{"compound": "ordered MoGe₀.₂₅Sn₀.₇₅", "space_group": "P6̄m2, no. 187", "method": "HSE06", "volume per atom [Å³ per atom]": 17.8}